Simulation summary

formula & system & theory & remark & core-level Cl 2p3/2 binding energy (from the vacuum level of the adsorbate-free surface, calibrated to one measured line) [eV] \\
\hline
amorphous HfO2 surface with OH at an areal density of 6.7 nm⁻² & Cl atom (bonded to Si; accepting 2 H bonds from O) of intact adsorbed SiH3Cl, surface coverage 0.84 nm⁻² & HSE06 ΔSCF on r²SCAN+rVV10 geometries & its lab check passed, but had no case like this; one small patch, and a learned potential made the glass; at best metastable, as a reacted form is lower & 202.72 \\